barium platinum silicide (Ba₂Pt₅Si₄) (No. 12) by DFT (r2SCAN) → unscreened Drude plasma energy 3.21 eV, unscreened plasma energy (minimum over polarisation directions) 3.13 eV, position of the lowest plasmon resonance 12.68 eV, solar absorptance of an opaque sample 52 %, visible transmittance T_vis at a film thickness of 10 nm 35 %, width of the photon-energy range with hyperbolic dispersion 0.00 eV
scandium zinc phosphide (Sc₂ZnP) (No. 38) by DFT (r2SCAN) → unscreened Drude plasma energy 3.37 eV, unscreened plasma energy (minimum over polarisation directions) 2.55 eV, position of the lowest plasmon resonance 16.01 eV, solar absorptance of an opaque sample 54 %, visible transmittance T_vis at a film thickness of 10 nm 42 %, width of the photon-energy range with hyperbolic dispersion 0.00 eV
Zr₄InC₂Se (No. 187) by DFT (r2SCAN) → unscreened Drude plasma energy 3.03 eV, unscreened plasma energy (minimum over polarisation directions) 1.93 eV, position of the lowest plasmon resonance 18.41 eV, solar absorptance of an opaque sample 49 %, visible transmittance T_vis at a film thickness of 10 nm 30 %, width of the photon-energy range with hyperbolic dispersion 0.00 eV
intermetallic V₃Fe₄Al (No. 47) by DFT (r2SCAN) → unscreened Drude plasma energy 3.67 eV, unscreened plasma energy (minimum over polarisation directions) 2.98 eV, position of the lowest plasmon resonance 16.91 eV, solar absorptance of an opaque sample 42 %, visible transmittance T_vis at a film thickness of 10 nm 25 %, width of the photon-energy range with hyperbolic dispersion 0.00 eV
intermetallic Mg₂Pd₃Au₃ (No. 47) by DFT (r2SCAN) → unscreened Drude plasma energy 5.45 eV, unscreened plasma energy (minimum over polarisation directions) 4.94 eV, LSPR quality factor −ε′/ε″ (λ = 633 nm) 0.48, solar absorptance of an opaque sample 36 %, visible transmittance T_vis at a film thickness of 10 nm 24 %, width of the photon-energy range with hyperbolic dispersion 0.00 eV
intermetallic CrCoRh₄Ga₂ (No. 123) by DFT (r2SCAN) → unscreened Drude plasma energy 2.62 eV, position of the lowest plasmon resonance 16.89 eV, solar absorptance of an opaque sample 43 %, visible transmittance T_vis at a film thickness of 10 nm 19 %, width of the photon-energy range with hyperbolic dispersion 0.00 eV, avg. Im ε_inter for λ from 800 to 2500 nm 37
strontium tin nitride (Sr₃Sn₂N₂) (No. 139) by DFT (r2SCAN) → unscreened Drude plasma energy 3.76 eV, unscreened plasma energy (minimum over polarisation directions) 1.37 eV, position of the lowest plasmon resonance 11.81 eV, solar absorptance of an opaque sample 53 %, visible transmittance T_vis at a film thickness of 10 nm 54 %, width of the photon-energy range with hyperbolic dispersion 1.04 eV
Ca2GaAl7 (P4mm) by DFT (r2SCAN) → unscreened Drude plasma energy 4.34 eV, unscreened plasma energy (minimum over polarisation directions) 2.75 eV, position of the lowest plasmon resonance 13.52 eV, solar absorptance of an opaque sample 39 %, visible transmittance T_vis at a film thickness of 10 nm 13 %, width of the photon-energy range with hyperbolic dispersion 0.09 eV
intermetallic HfTaNb₃ (No. 63) by DFT (r2SCAN) → unscreened Drude plasma energy 6.18 eV, unscreened plasma energy (minimum over polarisation directions) 4.86 eV, position of the lowest plasmon resonance 13.20 eV, LSPR quality factor −ε′/ε″ (λ = 633 nm) 0.67, solar absorptance of an opaque sample 31 %, visible transmittance T_vis at a film thickness of 10 nm 37 %
intermetallic LiHfAl₆ (No. 123) by DFT (r2SCAN) → unscreened Drude plasma energy 5.98 eV, unscreened plasma energy (minimum over polarisation directions) 5.79 eV, position of the lowest plasmon resonance 15.94 eV, solar absorptance of an opaque sample 35 %, visible transmittance T_vis at a film thickness of 10 nm 11 %, width of the photon-energy range with hyperbolic dispersion 0.00 eV
intermetallic ZrNiRuGa (No. 216) by DFT (r2SCAN) → unscreened Drude plasma energy 3.84 eV, position of the lowest plasmon resonance 15.47 eV, solar absorptance of an opaque sample 49 %, visible transmittance T_vis at a film thickness of 10 nm 23 %, avg. Im ε_inter for λ from 800 to 2500 nm 26
Ti2TaC3 (Pnma) by DFT (r2SCAN) → unscreened Drude plasma energy 5.28 eV, unscreened plasma energy (minimum over polarisation directions) 5.11 eV, position of the lowest plasmon resonance 23.35 eV, solar absorptance of an opaque sample 50 %, visible transmittance T_vis at a film thickness of 10 nm 35 %, width of the photon-energy range with hyperbolic dispersion 0.00 eV